Simulation summary

compound  method  remark  result
TeO2–Li2O glass (80 mol% TeO2, 20 mol% Li2O)  r2SCAN+rVV10  a learned potential made the glass; this method failed its lab check; its conductivities tend to be low  Allen-Feldman thermal conductivity (100 K) 0.289 W/(m K); Allen-Feldman thermal conductivity (150 K) 0.377 W/(m K); Allen-Feldman thermal conductivity (200 K) 0.439 W/(m K); Allen-Feldman thermal conductivity (250 K) 0.483 W/(m K); Allen-Feldman thermal conductivity (400 K) 0.554 W/(m K); Allen-Feldman thermal conductivity (500 K) 0.576 W/(m K)
Ge–Te–S glass (30 at.% Ge, 50 at.% Te and 20 at.% S)  r2SCAN+rVV10  a learned potential made the glass; this method failed its lab check; its conductivities tend to be low  Allen-Feldman thermal conductivity (600 K) 0.128 W/(m K)
C-N-Si-H glass (22 at.% N, 16 at.% Si and 14 at.% H, balance C, 2.307 g/cm3)  r2SCAN+rVV10  a learned potential made the glass; this method failed its lab check; its conductivities tend to be low  Allen-Feldman thermal conductivity (100 K) 0.404 W/(m K); Allen-Feldman thermal conductivity (150 K) 0.647 W/(m K); Allen-Feldman thermal conductivity (200 K) 0.851 W/(m K); Allen-Feldman thermal conductivity (250 K) 1.02 W/(m K); Allen-Feldman thermal conductivity (400 K) 1.34 W/(m K); Allen-Feldman thermal conductivity (500 K) 1.46 W/(m K)
Ge–Se glass (33.3 at.% Ge and 66.7 at.% Se)  r2SCAN+rVV10  a learned potential made the glass; this method failed its lab check; its conductivities tend to be low  Allen-Feldman thermal conductivity (100 K) 0.134 W/(m K); Allen-Feldman thermal conductivity (150 K) 0.145 W/(m K); Allen-Feldman thermal conductivity (200 K) 0.151 W/(m K); Allen-Feldman thermal conductivity (250 K) 0.154 W/(m K); Allen-Feldman thermal conductivity (400 K) 0.157 W/(m K); Allen-Feldman thermal conductivity (500 K) 0.158 W/(m K)
In0.18Te0.7Se0.12 glass  r2SCAN+rVV10  a learned potential made the glass; this method failed its lab check; its conductivities tend to be low  Allen-Feldman thermal conductivity (100 K) 0.133 W/(m K); Allen-Feldman thermal conductivity (150 K) 0.138 W/(m K); Allen-Feldman thermal conductivity (200 K) 0.140 W/(m K); Allen-Feldman thermal conductivity (250 K) 0.141 W/(m K); Allen-Feldman thermal conductivity (400 K) 0.142 W/(m K); Allen-Feldman thermal conductivity (500 K) 0.142 W/(m K)
As0.25Te0.57Se0.18 glass  r2SCAN+rVV10  a learned potential made the glass; this method failed its lab check; its conductivities tend to be low  Allen-Feldman thermal conductivity (600 K) 0.132 W/(m K)
Si0.49Al0.34Mg0.17O1.66 glass  r2SCAN+rVV10  a learned potential made the glass; this method failed its lab check; its conductivities tend to be low  Allen-Feldman thermal conductivity (600 K) 1.29 W/(m K)
amorphous Hf54Al23Sr23 oxynitride with 50% N  r2SCAN+rVV10  a learned potential made the glass; this method failed its lab check; its conductivities tend to be low  Allen-Feldman thermal conductivity (600 K) 0.753 W/(m K)
C-Si-H glass (36 at.% Si and 21 at.% H, balance C, 2.476 g/cm3)  r2SCAN+rVV10  a learned potential made the glass; this method failed its lab check; its conductivities tend to be low  Allen-Feldman thermal conductivity (100 K) 0.458 W/(m K); Allen-Feldman thermal conductivity (150 K) 0.720 W/(m K); Allen-Feldman thermal conductivity (200 K) 0.908 W/(m K); Allen-Feldman thermal conductivity (250 K) 1.04 W/(m K); Allen-Feldman thermal conductivity (400 K) 1.26 W/(m K); Allen-Feldman thermal conductivity (500 K) 1.33 W/(m K)
amorphous Sb25Ge19Se56  r2SCAN+rVV10  a learned potential made the glass; this method failed its lab check; its conductivities tend to be low  Allen-Feldman thermal conductivity (100 K) 0.145 W/(m K); Allen-Feldman thermal conductivity (150 K) 0.154 W/(m K); Allen-Feldman thermal conductivity (200 K) 0.157 W/(m K); Allen-Feldman thermal conductivity (250 K) 0.159 W/(m K); Allen-Feldman thermal conductivity (400 K) 0.161 W/(m K); Allen-Feldman thermal conductivity (500 K) 0.162 W/(m K)
Hf0.51Zr0.29Lu0.12Ti0.08O1.94 glass  r2SCAN+rVV10  a learned potential made the glass; this method failed its lab check; its conductivities tend to be low  Allen-Feldman thermal conductivity (600 K) 1.02 W/(m K)
Ta0.6Hf0.4O2.3 glass  r2SCAN+rVV10  a learned potential made the glass; this method failed its lab check; its conductivities tend to be low  Allen-Feldman thermal conductivity (100 K) 0.375 W/(m K); Allen-Feldman thermal conductivity (150 K) 0.508 W/(m K); Allen-Feldman thermal conductivity (200 K) 0.609 W/(m K); Allen-Feldman thermal conductivity (250 K) 0.685 W/(m K); Allen-Feldman thermal conductivity (400 K) 0.814 W/(m K); Allen-Feldman thermal conductivity (500 K) 0.857 W/(m K)